DFT results

Compound & Space group & System & Functional & Remark & Result \\
\hline
trigonal InAlN$_2$ & No. 156 & ε_[0001] = -0.75%, uniaxial & CHGNet 0.3.0+D3(BJ) (machine-learned potential) & - & energy relative to the unstrained structure 0.435 meV atom⁻¹; stress along the uniaxial loading direction (positive for tension) -1.476 GPa \\
orthorhombic Ba$_2$SrTi$_3$O$_9$ & No. 65 & ε_[100] = +0.8%, uniaxial & DFT-r2SCAN & - & energy relative to the unstrained structure 0.662 meV atom⁻¹; stress along the uniaxial loading direction (positive for tension) 2.361 GPa \\
CuAu-type InGaAs$_2$ & - & biaxially strained by +1.5% in the (001) plane & PBE+D3(BJ) & - & energy relative to the unstrained structure 3.206 meV atom⁻¹; mean in-plane stress (negative in compression) 1.224 GPa \\
monoclinic WMoSe$_4$ & No. 11 & +2.4% strain along [100], no Poisson relaxation & DFT (LDA) & - & energy relative to the unstrained structure 7.576 meV atom⁻¹; stress along the uniaxial loading direction (positive for tension) 4.839 GPa \\
stishovite (SiO2) & P42/mnm & +3.6% shear strain between [100] and [001] & BKS (force field) & - & energy relative to the unstrained structure 8.488 meV atom⁻¹; shear component of the stress tensor 9.895 GPa \\
AlN & Fm-3m & +2% biaxial strain in the (111) plane, other dimensions held & DFT-r2SCAN & - & energy relative to the unstrained structure 15.31 meV atom⁻¹; mean in-plane stress (negative in compression) 14.30 GPa \\
tetragonal AgBiCr$_2$O$_8$ & No. 82 & shear strain of +5.4% between the [100] and [001] directions & PET-MAD-S 1.6 (machine-learned potential) & - & energy relative to the unstrained structure 1.952 meV atom⁻¹; shear component of the stress tensor 1.109 GPa \\
YNb & Cm & -3% uniaxial strain along [100], other dimensions held & MACE-MPA-0 (machine-learned potential) & doubtful: it relaxed to a cell whose proportions differ from the given one's by over 8% & energy relative to the unstrained structure 8.444 meV atom⁻¹; stress along the uniaxial loading direction (positive for tension) -3.756 GPa \\
MgHg4Te5 & I-4m2 & +2.25% shear strain between [110] and [001] & PET-MAD-S 1.6 (machine-learned potential) & - & energy relative to the unstrained structure 0.877 meV atom⁻¹; shear component of the stress tensor 0.379 GPa \\
trigonal InGaP$_2$ & No. 156 & ε_[0001] = +1%, uniaxial & PBEsol+D3(BJ) & - & energy relative to the unstrained structure 1.000 meV atom⁻¹; stress along the uniaxial loading direction (positive for tension) 1.454 GPa \\
BiSbTe3 & P3m1 & +1.5% uniaxial strain along [11-20] & MACE-MPA-0+D3(BJ) (machine-learned potential) & - & energy relative to the unstrained structure 0.841 meV atom⁻¹; stress along the uniaxial loading direction (positive for tension) 0.546 GPa \\
orthorhombic GaAlPAs & No. 25 & biaxially strained by +1% in the (001) plane & DFT-PBEsol & - & energy relative to the unstrained structure 1.563 meV atom⁻¹; mean in-plane stress (negative in compression) 1.183 GPa \\
ZrTiO4 & I-4m2 & +0.8% biaxial strain in the (001) plane & rigid-ion Morse (force field) & - & energy relative to the unstrained structure 2.116 meV atom⁻¹; mean in-plane stress (negative in compression) 3.219 GPa \\
TiMo5 & P4/mmm & +1% uniaxial strain along [100] & CHGNet 0.3.0 (machine-learned potential) & - & energy relative to the unstrained structure 0.704 meV atom⁻¹; stress along the uniaxial loading direction (positive for tension) 1.352 GPa \\
orthorhombic NbWMoSi$_6$ & No. 42 & +2.4% equibiaxial strain in (001), other strain components zero & PET-MAD-S 1.6 (machine-learned potential) & - & energy relative to the unstrained structure 23.08 meV atom⁻¹; mean in-plane stress (negative in compression) 10.64 GPa \\
L10 FePt & - & biaxially strained by +1.6% in the (001) plane & SevenNet-0 (machine-learned potential) & - & energy relative to the unstrained structure 4.718 meV atom⁻¹; mean in-plane stress (negative in compression) 3.178 GPa \\